DFT results

CdZn2STe2 (I-4m2), (100) surface, 4.2 Å film by r²SCAN+D3(BJ)-ATM → γ_surf 0.35 J/m2
Ge3Si2C(11-20) (#156), 7.3 Å film by GAM → E_vac − E_F 4.45 eV
BaAg5Ga2(010) (#71), 11.3 Å film by r2SCAN meta-GGA → γ_surf 0.80 J/m2
AlIn3Ga2Te6 (#8) by r2SCAN meta-GGA → average distance from In to its 6 nearest neighbors 3.083 Å, average distance from Al to its 6 nearest neighbors 2.900 Å
AcSCl (#216) by HSE06 hybrid DFT → theoretical energy band gap 4.73 eV
delta-WC by DFT-LDA → D(E) averaged from about 0.4 eV below to about 0.4 eV above E_F 0.166 states/eV per atom
Sr2Cu2BiSb (#12) by HSEsol → theoretical energy band gap 0.32 eV
Y3CuO6(110) (#2), 11.5 Å film by HSE06 hybrid DFT → E_vac − E_VBM 6.58 eV